Calculated properties

* Li<sub>3</sub>PTe<sub>4</sub> (P-43m, #215): revTPSS formation energy -0.49 eV atom⁻¹